Calculated properties

| formula | space group | method | remark | result |
|---|---|---|---|---|
| In$_4$P$_2$AsSb | #115 | PBEsol | - | cell volume per atom 28 A^3/atom |
| TiZrPb$_2$O$_6$ | #25 | PBE | doubtful | hole effective mass (harmonic mean over directions) 0.578 m_e |